DFT results

An In atom (bonded to 6 O; 3.66 Å from the defect) at interstitial H (charge -1; as H on metal; nearest metals Zn at 1.7 Å, In at 1.9 Å, Zn at 2.6 Å, Ga at 2.8 Å and Ga at 3.0 Å) in amorphous InGaZnO4 (cooled at 270 K/ps) was studied in LAK on r2SCAN geometries (remark: such values missed their lab check, which had only other elements; a learned potential made the glass; usually not the lowest form at this charge), where its C_Q(¹¹⁵In) equals 165 MHz.

Within ωB97M-V//ωB97X-D3(BJ), the gas-phase ion-pair formation e⁻ + GeF(dmamp) → GeF⁻ + dmamp⁺ (rearranged) + e⁻ (dmamp: 1-dimethylamino-2-methyl-2-propoxo) (remark: not checked against measurements) is found to have a minimum energy thermochemically required for the reaction at 0 K of 8.47 eV.

H2S adsorbed on Si(100)-(2×1) with one NH2 and one H per dimer, all NH2 on the same side of the row (coverage 0.85 per nm², intact) was studied in r2SCAN+rVV10, where its slab deformation energy equals 0.04 eV, its ΔE_def of the adsorbate equals 0.01 eV, its interaction energy between the distorted adsorbate and distorted surface equals -0.39 eV, its dispersion component of the adsorption energy from the nonlocal correlation functional equals -0.11 eV, its ΔZPE_ads equals 0.05 eV and its highest harmonic vibrational frequency of the adsorbate equals 2692 cm-1.

Within DFT (r2SCAN), B at the Σ7 (321)[-111] symmetric tilt grain boundary in bcc W (substituting for W 0.6 Å from the boundary plane, one solute atom per 0.94 nm²) (remark: this method missed its lab check) is found to have a ΔE_seg from a bulk W interstitial site (negative = attractive) of -1.61 eV.

Within ωB97X-D3(BJ), gaseous IrOF3⁺ (doublet, cation of: trifluorooxoiridium) is found to have a zero-point vibrational energy (ZPVE) of 0.267 eV, a lowest vibrational frequency in the harmonic approximation of 141 cm-1 and a highest harmonic frequency of 1083 cm-1.

the gas-phase dissociative electron attachment e⁻ + ZrCl4(NCMe) → ZrCl4⁻ + MeCN (NCMe: acetonitrile) was studied in ωB97M-V//ωB97X-D3(BJ) (remark: not checked against measurements), where its minimum energy thermochemically required for the reaction at 0 K equals -0.97 eV.

Within rev-vdW-DF2, Rh2B [Pnma] (remark: not checked against measurements) is found to have a ΔGf(200 °C), harmonic approximation of -0.234 eV atom⁻¹, a ΔGf(300 °C), harmonic approximation of -0.240 eV atom⁻¹ and a ΔGf(400 °C), harmonic approximation of -0.245 eV atom⁻¹.

CH3NHCH2 surface species on a CoSi2(111) slab with silicon termination was studied in RPBE//rev-vdW-DF2 (remark: the same calculation in rev-vdW-DF2 missed its lab check), where its formation energy taking CH4(g), NH3(g) and H2(g) as reference states equals 2.51 eV.

A Ga atom (bonded to 4 O; to 5 O without the defect; 3.55 Å from the defect) at an O vacancy holding two H (charge +2; as one H on metal and a hydroxyl; the missing O was bonded to 2 Ga and 1 Zn; nearest metals Ga at 1.8 Å, Ga at 1.9 Å, Zn at 2.1 Å, Ga at 2.5 Å and Ga at 3.7 Å) in amorphous In-Ga-Zn oxide (In:Ga:Zn = 2:1:1) was studied in HSE06 on r2SCAN geometries (remark: such values missed their lab check; a learned potential made the glass), where its quadrupole interaction constant C_Q of the ⁷¹Ga nucleus equals 21.0 MHz.

Within r2SCAN+rVV10 with HSE06 band edges, a F interstitial (F(i)) in indium arsenide (remark: a lower state may be missing; this method missed its lab check) is found to have a highest stable defect charge state of 0.00 e and a q_min (lowest stable charge state) of -1 e.

The exchange of a solute Si atom with a neighboring Ir vacancy in iridium [Fm-3m] (2.72 Å jump with fractional vector 0, 0.5, 0.5) was studied in DFT (r2SCAN) (remark: not checked against measurements), where its activation barrier for the jump equals 0.18 eV.

Within r2SCAN+rVV10//rev-vdW-DF2, SiFCH3 on tetragonal WSi2(112) with Si termination (remark: the same calculation in rev-vdW-DF2 missed its lab check) is found to have an E_form using CH4, SiH4, HF and H2 gases as references of -1.79 eV.

Within BEEF-vdW on rescaled rev-vdW-DF2 geometries, substitutional F at the Si site 0.3 Å below the Ni/Si-terminated NiSi(111) surface (axes b < a < c, F relaxes off the site) (remark: the same calculation in rev-vdW-DF2 missed its lab check on pure metals; metastable, as the impurity lies lower away from the site) is found to have a substitutional formation energy E_f (μ_F from gaseous HF minus 1/2 H2, μ_Si from bulk solid Si) of 0.71 eV and a segregation energy relative to the equivalent site 4.9 Å below the surface (negative if this site is favored) of -1.89 eV.

Within DFT (PBEsol), rutile TiO2 with 2 Sc for Ti and 1 O vacancy in 8 formula units (lowest arrangement found, (110) film at -2% biaxial strain, space group Imm2) (remark: not checked against measurements; for one orientation of the dopants) is found to have a lowest non-acoustic phonon frequency at the gamma point (23-atom cell, LO-TO splitting omitted) of 70 cm-1 and a max. optical phonon freq. at Γ (23-atom cell, no NAC) of 849 cm-1.

Within DFT (r2SCAN), Cs5Cd2Tl11 [Amm2] (axes a < c < b) is found to have a lattice parameter a of 5.701 Å, a cell parameter along the b axis of 18.348 Å and a c-axis lattice parameter of 13.460 Å.

Within HSE06 on r2SCAN geometries, a Ga atom (bonded to 6 O at 1.93 to 2.09 Å) in amorphous In-Ga-Zn-O (In:Ga:Zn = 1:2:1) (defect-free, quenched sample 3) (remark: such values missed their lab check; a learned potential made the glass) is found to have a quadrupole interaction constant C_Q of the ⁷¹Ga nucleus of 17.6 MHz.

Within B2GP-PLYP-D3(BJ)//ωB97X-D3(BJ), H atom elimination from RhH(CO) upon gas-phase electron capture to leave the Rh(CO)⁻ anion (remark: not checked against measurements) is found to have a minimum energy thermochemically required for the reaction at 0 K of 1.15 eV.

Within rev-vdW-DF2 on r2SCAN+rVV10 geometries, the reaction B-C + H2 → B-H + H-C of one molecule with one B-C bond in amorphous SiBCN containing 8 atomic percent hydrogen (modeled as Si28B24N54C8H10) (at one 1.55 Å bond picked as typical, with the attacked B bonded to 2 N and 1 C, and the leaving C to 2 B and 2 Si at angles of 99°, 111° and 118° to the bond) (remark: not checked against measurements; the glass is a bond-switching model; this glass's gap and easiest reactions may be those of defects) is found to have an encounter complex energy relative to the infinitely separated molecule and glass of -0.09 eV.

Within r2SCAN+rVV10, a free-standing (100) film of 6 cation layers cut from monoclinic (P21/c) Hf0.5Zr0.5O2 (Hf and Zr in alternate planes, with 3 H2O taken up on each face per 27 Å² cell) (remark: not checked against measurements) is found to have an average bond length d_avg of surface O coordinated to 4 metal atoms of 2.18 Å, a Bader partial charge averaged over surface oxygen atoms bridging 4 cations of -1.35 e, a ⟨M–OH⟩ bond length for surface OH on 1 metal center of 2.03 Å, an average net charge from Bader analysis of surface OH coordinated to 1 metal center of -0.66 e, a mean metal–ligand bond length of surface OH species attached to 2 metal centres of 2.14 Å and a mean QTAIM charge of surface OH with 2 nearest-neighbour cations of -0.68 e.

the third transition state in the aqueous cleavage of the Si-F bond of SiF3-F by HO2⁻ (keeping its O-O bond) (3 further explicit waters, etchant at 1 mol/L, associative path; at this point: 3 H transfers) was studied in B3LYP-D4/C-PCM, where its r(Si–F_leaving) equals 1.707 Å and its absolute value of the imaginary frequency equals 702 cm-1.

An O atom (bonded to 3 In and 1 Zn; 3.17 Å from the defect) at an O vacancy holding one H (charge +1; as H on metal; the missing O was bonded to 4 In; nearest metals In at 2.0 Å, In at 2.2 Å, In at 2.8 Å, In at 3.0 Å and In at 3.6 Å) in amorphous In-Zn-O with In:Zn = 5:1 was studied in DFT (r2SCAN) (remark: not checked against measurements; a learned potential made the glass; without the cell's charged background, about 0.2 eV higher per unit of positive charge; with the core hole its sign may differ), where its O 1s binding energy shift in the initial-state approximation, relative to the O mean in the pristine film equals 0.18 eV and its initial-state O 1s core-level shift (CLS) from the same atom's binding energy in the pristine structure equals 0.00 eV.

CH3C* dissociation to CH2C* + H* over the hexagonal MoSi2(10-11) surface with Si termination was studied in RPBE//rev-vdW-DF2, where its activation barrier relative to the adsorbed reactant equals 0.54 eV.

Within scalar-relativistic Hartree-Fock, a two-atom system of uncharged Li and Ga in free space (lowest electronic state found, relative to the separate atoms) (remark: not checked against measurements) is found to have an interatomic potential energy U(r) at r = 0.3 Å of 770.0 eV, an interatomic potential energy U(r) at r = 0.35 Å of 530.9 eV, an interatomic potential energy U(r) at r = 0.4 Å of 383.3 eV, an interatomic potential energy U(r) at r = 0.45 Å of 286.3 eV, an interatomic potential energy U(r) at r = 0.5 Å of 218.2 eV and an interatomic potential energy U(r) at r = 0.6 Å of 129.1 eV.

Within optB88-vdW//r2SCAN+rVV10, the reaction N-H* + RuO4 → N-RuO3(OH)* on TiN(111), with a full layer of NH in the places of the next N (0.93 nm² cell) (remark: r2SCAN+rVV10 missed its lab check on barriers; a structure isn't fully relaxed; includes a rearrangement of the surface) is found to have an Ea from the adsorbed state of 0.76 eV.

An In atom (bonded to 5 O; 2.92 Å from the defect) at interstitial H (charge -1; as a hydroxyl; nearest metals In at 2.7 Å, In at 2.8 Å, In at 2.9 Å, In at 3.0 Å and Zn at 3.1 Å) in amorphous In-Ga-Zn-O (In:Ga:Zn = 3:1:1) was studied in DFT (r2SCAN) (remark: such values missed their lab check, which had only other elements; a learned potential made the glass; metals trap two of the electrons, and in HSE06 such forms are almost never as stable as charge +1; includes a lasting rearrangement of the glass; the sign means little, as η is near 1), where its C_Q(¹¹⁵In) equals 190 MHz and its quadrupolar asymmetry parameter ηQ equals 0.97.

Within DFT (r2SCAN), an O vacancy holding one H in amorphous In-Ga-Zn oxide (In:Ga:Zn = 10:1:1) (Fermi level at the conduction band minimum, against ½O2 and ½H2) (remark: a learned potential made the glass; not checked against measurements; some of its traps are shallow in r2SCAN, and may ionise in a larger cell) is found to have a standard deviation of the site-dependent formation energy for the charge state q = -1 of 0.73 eV.

Within RPBE//r2SCAN+rVV10, the reaction BH3(g) → BH2* + H* (dissociative adsorption; BH2 goes to the C atom and H to the Si atom) at an atom of a step's edge and the lower terrace's nearest (bare C and bare Si) on otherwise H-covered 4H-SiC(0001) with bilayer steps (2.62 nm² cell) (remark: not checked against measurements) is found to have an E(product) − E(separated reactants) of -3.21 eV.

Within DFT (PBEsol), an ordered alloy with Ga substituting for 1 of 4 In atoms in indium phosphide [F-43m] (neutral In3GaP4 cell of symmetry P-43m) is found to have a mean a-axis lattice parameter in terms of the host cell of 5.768 Å.

wurtzite Al0.75Sc0.25N alloyed with Zn and Si at 4.17% and 4.17% of the cation sites, respectively (stress-free, one quasi-random Al32Sc12Si2Zn2N48 cell) was studied in r2SCAN+rVV10, where its effective coordination number (ECN) of Zn equals 3.9, its mean bond length around Zn equals 2.039 Å, its effective coordination number (ECN) of N equals 3.7 and its mean bond length around N equals 1.922 Å.

Ti on Si's site in beta-Si3N4 [P63/m] (charge -2, spin 1, about Cs symmetry, nucleus: Si with 4 N at 1.63 to 1.76 Å, 3.0 Å from the atom with the most spin, mean of 2 alike) was studied in DD-PBE0 on HSE06 geometries, where its N↑ − N↓ in the atom's Voronoi cell equals 0.016 electrons.

Within HSE06 on r2SCAN geometries, vacancy on the Ga sublattice at a threading edge dislocation (Burgers vector a) of gallium nitride [P63mc] (Burgers vector 1/3⟨11-20⟩, line along [0001], glide plane (1-100), core structure: 5/7 ring, one defect per 10.4 Å of line) (remark: the same calculation in r2SCAN missed its lab check in Si) is found to have a dislocation binding energy (positive = attractive), EF at 51% of the gap above the VBM, charge +1 at the core and -1 in the bulk of 5.71 eV, a binding energy to the dislocation in charge state +1 (positive = attractive) of 6.80 eV, a binding energy to the dislocation in charge state 0 (positive = attractive) of 5.73 eV and a binding energy to the dislocation in charge state -1 (positive = attractive) of 4.87 eV.

Within DFT (LDA), the Sr3Ti2O7 member of the Ruddlesden-Popper homologous series ((001) film at +2% biaxial strain, space group Cmc21, the ideal Ruddlesden-Popper cell's axes a ≤ b, single domain at 0 K and fixed strain) (remark: the same calculation in r2SCAN+rVV10 missed its lab check; functionals give different space groups; the cell is polar, so this may be a frozen ferroelectric's response) is found to have a large-signal εr (E ⊥ film plane, ±1 MV/cm) of 22.9, an induced polarization along the film normal at E = 1 MV/cm of 1.94 μC cm⁻² and an out-of-plane energy storage density at 1 MV/cm of 0.97 J/cm³.